First-principles data

The (110) facet of rock-salt SnSe [#225] (18.9 Å film) was studied in WC (remark: doubtful), where its work function φ equals 4.21 eV. As measured, SnSe (Pnma) has a work function of 3.9 eV. The (100) surface of Li2Sn5 [P4/mbm] (5.1 Å film) was studied in PBEsol, where its work function φ equals 3.87 eV. Within PBE, the (001) facet of bcc Mo (9.4 Å film) is found to have a work function φ of 3.88 eV. Measurements on the (001) surface of Mo (Im-3m) find a work function of 4.5 eV (single crystal, (001) face, thermionic emission). Within PBE, the (0001) facet of intermetallic Nb<sub>2</sub>WMo<sub>2</sub> [#166] (4.6 Å film) is found to have a work function φ of 3.67 eV. Within PBEsol, the (10-10) facet of chromium platinum telluride CrPtTe<sub>4</sub> [#164] (13.7 Å film) is found to have a work function φ of 5.04 eV. A nanosheet of ZnSiCS [#160] (5 layers) was studied in r2SCAN+D3(BJ) (remark: doubtful), where its work function φ equals 3.75 eV. The (11-20) facet of HfNbCN [#160] (6.4 Å film) was studied in r2SCAN, where its work function φ equals 3.53 eV. A nanosheet of tungsten sulfide WS<sub>2</sub> was studied in PBE, where its work function φ equals 5.67 eV. Within WC, the (0001) facet of sodium molybdenum sulfide NaMo<sub>3</sub>S<sub>3</sub> [#176] (11.1 Å film) is found to have a work function φ of 4.53 eV. A slab cut parallel to the (100) plane of intermetallic MgAg<sub>3</sub> (about 8 Å thick) was studied in LDA, where its work function φ equals 4.37 eV. A (100) film of LiFeAs (about 8 Å thick) was studied in PBE, where its work function φ equals 4.12 eV. Within rev-vdW-DF2, a nanosheet of 1T-FeCl<sub>2</sub> [#164] (4 layers) is found to have a work function φ of 5.69 eV.